Relaxed structures from a DFT study of the aqueous cleavage of the Sc-O bond of ScCl2(H2O)-OSc(OH)2(H2O) (a cluster model of Sc2O3) by H3PO4; 3 further explicit waters

They can include metastable forms and fragments. Learned potentials proposed many of the starting structures.

The reactants' complex (2 Cl, 15 H, 12 O, 1 P and 2 Sc atoms, singlet), relaxed in B3LYP-D4 in a continuum of water:
32
pbc="F F F"
O 1.708 -0.915 -1.216
Sc 1.863 0.298 0.527
O 3.159 1.816 -0.461
O 0.288 1.457 -0.481
O 0.427 -0.721 1.677
Sc -1.537 -0.456 2.031
O -2.873 0.433 0.642
Cl -2.114 -1.603 4.047
Cl -1.306 1.793 3.061
O -2.569 -0.8 -3.735
P -1.629 -0.904 -2.411
O -1.792 0.418 -1.634
O -2.214 -2.087 -1.66
O -0.194 -1.083 -2.884
O 3.428 -0.616 1.181
O -2.053 -2.182 0.868
O 1.703 1.849 2.102
H 0.925 -0.978 -1.884
H 2.817 2.309 -1.225
H -0.503 1.044 -0.958
H -2.278 -0.109 -4.353
H -2.508 0.422 -0.328
H -3.191 1.333 0.813
H -2.112 -2.135 -0.162
H -0.041 2.253 -0.038
H 4.081 1.593 -0.668
H 0.8 1.942 2.483
H 4.348 -0.778 0.939
H 0.777 -1.568 2
H 2.196 -1.751 -1.258
H 2.008 2.749 1.9
H -1.615 -3.02 1.085

The products' complex (2 Cl, 15 H, 12 O, 1 P and 2 Sc atoms, singlet), relaxed in B3LYP-D4 in a continuum of water:
32
pbc="F F F"
O 0.798 -1.08 -3.123
Sc 1.004 -0.21 -1.121
O 0.619 1.643 -1.644
O 1.218 0.315 0.941
O -0.989 -0.894 -0.797
Sc -2.458 2.02 0.802
O -0.792 3.087 -0.062
Cl -3.604 3.879 1.771
Cl -3.219 1.434 -1.441
O -1.037 1.043 1.964
P -1.993 -0.164 2.398
O -3.307 0.392 1.727
O -1.533 -1.434 1.662
O -2.089 -0.323 3.887
O 1.663 -2.242 -0.514
O 0.967 -2.251 2.032
O 3.122 0.031 -1.586
H -0.084 -1.275 -3.482
H 0.676 2.026 -2.531
H 1.453 -0.442 1.518
H -1.707 -0.314 -1.121
H -0.188 3.526 0.558
H -0.204 2.548 -0.707
H 1.088 -2.912 2.73
H 0.353 0.667 1.347
H -1.232 -1.147 0.169
H 3.546 0.904 -1.614
H 1.435 -2.446 0.437
H -0.007 -2.023 2.002
H 1.335 -0.759 -3.866
H 3.794 -0.603 -1.288
H 1.368 -2.996 -1.047

An intermediate (2 Cl, 15 H, 12 O, 1 P and 2 Sc atoms, singlet), relaxed in B3LYP-D4 in a continuum of water:
32
pbc="F F F"
O 1.948 -0.954 -1.329
Sc 2.074 0.263 0.44
O 3.55 1.692 -0.423
O 0.755 1.545 -0.846
O 0.473 -0.657 1.399
Sc -1.571 -0.397 1.235
O -3.777 -0.161 0.918
Cl -2.079 -1.226 3.506
Cl -1.468 2.022 1.898
O -2.543 -0.002 -3.055
P -1.504 -0.832 -2.132
O -1.404 -0.044 -0.786
O -2.165 -2.174 -1.918
O -0.154 -0.843 -2.818
O 3.531 -0.664 1.287
O -1.875 -2.486 0.627
O 1.708 1.854 1.95
H 1.118 -0.926 -1.923
H 3.343 2.191 -1.23
H 0.57 2.44 -0.523
H -2.196 0.855 -3.352
H -4.054 0.325 0.124
H -4.362 0.137 1.634
H -2.554 -3.009 1.078
H -0.124 1.086 -0.916
H 4.486 1.442 -0.488
H 0.744 2.029 2.055
H 4.494 -0.687 1.219
H 0.744 -1.132 2.2
H 2.229 -1.881 -1.275
H 2.124 2.72 1.809
H -2.061 -2.524 -0.366

An intermediate (2 Cl, 15 H, 12 O, 1 P and 2 Sc atoms, singlet), relaxed in B3LYP-D4 in a continuum of water:
32
pbc="F F F"
O 2.344 0.166 0.794
Sc 1.928 -0.203 -1.113
O 3.556 -0.199 -2.064
O 1.599 -2.319 -1.359
O -0.348 -0.382 -0.721
Sc -1.197 -1.25 1.293
O 0.806 -1.486 2.071
Cl -2.311 -2.111 3.25
Cl -0.858 -3.481 0.154
O -1.046 0.671 1.827
P -0.657 2.091 1.325
O 0.903 2.262 1.649
O -0.815 2.073 -0.219
O -1.389 3.195 2.014
O -3.377 1.423 -0.886
O -3.058 -0.93 0.241
O 1.268 1.745 -1.77
H 3.254 0.245 1.116
H 4.164 -0.277 -2.808
H 2.32 -2.952 -1.503
H 0.866 -2.793 -0.894
H 1.48 -0.856 1.653
H 1.212 -2.367 2.08
H -0.651 0.596 -0.629
H 1.469 1.499 1.332
H 0.515 2.106 -1.215
H -2.468 1.782 -0.721
H -3.466 1.377 -1.85
H -3.907 -1.285 0.546
H -3.239 -0.045 -0.21
H 1.921 2.451 -1.892
H -0.819 -0.746 -1.49

An intermediate (2 Cl, 15 H, 12 O, 1 P and 2 Sc atoms, singlet), relaxed in B3LYP-D4 in a continuum of water:
32
pbc="F F F"
O 1.584 0.399 0.869
Sc 0.968 -0.035 -1.001
O 3.013 0.262 -1.701
O 0.871 -2.016 -0.972
O -1.172 0.003 -0.393
Sc -1.877 -1.073 1.589
O -1.218 -2.779 0.38
Cl -2.604 -2.299 3.552
Cl -4.064 -1.094 0.462
O -1.825 0.816 2.25
P -1.347 2.245 1.843
O 0.225 2.295 2.169
O -1.502 2.353 0.309
O -2.005 3.333 2.629
O 0.462 -0.097 -3.152
O 0.189 -1.249 2.276
O 0.564 2.147 -1.382
H 2.519 0.476 1.105
H 3.304 -0.054 -2.572
H 1.066 -2.577 -1.736
H -0.4 -2.558 -0.187
H 3.768 0.159 -1.099
H -1.864 -3.194 -0.21
H -1.429 1.012 -0.19
H 0.759 1.606 1.67
H -0.143 2.462 -0.754
H 0.548 0.672 -3.737
H 0.619 -0.884 -3.697
H 0.59 -2.131 2.267
H 0.829 -0.633 1.786
H 1.322 2.74 -1.263
H -1.752 -0.308 -1.109

The products' complex (2 Cl, 15 H, 12 O, 1 P and 2 Sc atoms, singlet), relaxed in B3LYP-D4 in a continuum of water:
32
pbc="F F F"
O 2.303 -2.564 1.459
Sc 1.506 -0.845 1.047
O -1.304 -1.362 -1.598
O -0.535 -1.335 1.609
O 1.202 -1.084 -0.956
Sc -1.842 0.652 -2.345
O 0.311 0.676 -2.672
Cl -2.043 2.888 -3.3
Cl -2.875 -0.531 -4.22
O -3.501 0.607 -1.025
P -2.742 1.081 0.236
O -1.35 1.397 -0.372
O -3.413 2.435 0.773
O -2.704 0.152 1.411
O 0.815 1.245 1.019
O 1.844 -0.276 3.218
O 3.485 0.122 0.72
H 0.798 0.068 -2.022
H -0.34 -1.415 -1.3
H -1.345 -0.743 1.528
H 1.766 -1.727 -1.412
H 0.78 1.524 -2.683
H -1.458 -2.108 -2.198
H 1.815 -0.984 3.881
H -0.837 -2.232 1.4
H -3.527 3.117 0.088
H 4.239 -0.459 0.526
H 1.426 1.962 0.794
H 1.314 0.452 3.583
H 2.69 -2.946 2.257
H 3.544 0.856 0.087
H -0.019 1.377 0.469
